[ωB97M-V/SMD//B3LYP-D4] transition state in the aqueous cleavage of the Sc-O bond of Sc(OH)2(H2O)-OSc(OH)2(H2O) (a cluster model of Sc2O3) by water, 3 further explicit waters, in pure water, hydrolysis; at this point: Sc-O breaks: bond order (Wiberg) of the Sc–O linkage to the departing fragment = 0.08, net atomic charge of the scandium centre from intrinsic atomic orbitals = 1.40 e, IAO charge q(O) of the leaving atom = -0.88 e
[ωB97M-V/SMD//B3LYP-D4] TS1 structure for attack of HCl on Sc(OH)F(H₂O)-OSc(OH)₂(H₂O) (a molecular model of Sc₂O₃) leading to Sc–O cleavage in water, 3 further explicit waters, etchant at 1 mol/L, its parts already together, a path on which the metal first binds the new group; at this point: Sc-Cl forms (remark: the vibrations don't confirm a saddle): bond order (Wiberg) of the Sc–O linkage to the departing fragment = 0.48, net atomic charge of the scandium centre from intrinsic atomic orbitals = 1.43 e, IAO charge q(O) of the leaving atom = -0.82 e, Wiberg index for the partially formed Sc-Cl bond = 0.11
[ωB97M-V/SMD//B3LYP-D4] TS2 structure on the Sc–O cleavage pathway of Sc(OH)F(H₂O)-OSc(OH)₂(H₂O) (a molecular model of Sc₂O₃) reacting with H₃PO₄ in water, 3 further explicit waters, etchant at 1 mol/L, a path on which the metal first binds the new group; at this point: H transfer: bond order (Wiberg) of the Sc–O linkage to the departing fragment = 0.21, net atomic charge of the scandium centre from intrinsic atomic orbitals = 1.39 e, IAO charge q(O) of the leaving atom = -0.78 e
[ωB97M-V/SMD//B3LYP-D4] first intermediate in HF-induced Sc–O bond rupture in water for a Sc(OH)₂(H₂O)–OSc(OH)₂(H₂O) cluster representing Sc₂O₃, 3 further explicit waters, etchant at 1 mol/L, a path on which the metal first binds the new group; at this point: with the bond whole and a new group other than water on the metal: bond order (Wiberg) of the Sc–O linkage to the departing fragment = 0.49, net atomic charge of the scandium centre from intrinsic atomic orbitals = 1.40 e, IAO charge q(O) of the leaving atom = -0.84 e, Sc-F WBO (newly formed bond) = 0.64
[ωB97M-V/SMD//B3LYP-D4] third transition state for cleavage of the Sc–O bond in the Sc₂O₃ cluster model Sc(OH)₂(H₂O)-OSc(OH)₂(H₂O) by HF₂⁻ in aqueous solution, 3 further explicit waters, etchant at 1 mol/L, a path on which the metal first binds the new group; at this point: 2 H transfers: bond order (Wiberg) of the Sc–O linkage to the departing fragment = 0.26, net atomic charge of the scandium centre from intrinsic atomic orbitals = 1.44 e, IAO charge q(O) of the leaving atom = -0.76 e
[ωB97M-V/SMD//B3LYP-D4] first transition state in the aqueous cleavage of the Sc-O bond of Sc(OH)2(H2O)-OSc(OH)2(H2O) (a cluster model of Sc2O3) by H2O2 (keeping its O-O bond), 3 further explicit waters, etchant at 1 mol/L, a path on which the metal first binds the new group; at this point: Sc-O forms: bond order (Wiberg) of the Sc–O linkage to the departing fragment = 0.46, net atomic charge of the scandium centre from intrinsic atomic orbitals = 1.40 e, IAO charge q(O) of the leaving atom = -0.85 e, Wiberg index for the partially formed Sc-O bond = 0.05
[ωB97M-V/SMD//B3LYP-D4] TS2 structure on the Sc–O cleavage pathway of Sc(OH)₂(H₂O)-OSc(OH)₂(H₂O) (a molecular model of Sc₂O₃) reacting with H₃PO₄ in water, 3 further explicit waters, etchant at 1 mol/L, a path on which the metal first binds the new group; at this point: Sc-O breaks: bond order (Wiberg) of the Sc–O linkage to the departing fragment = 0.07, net atomic charge of the scandium centre from intrinsic atomic orbitals = 1.39 e, IAO charge q(O) of the leaving atom = -0.86 e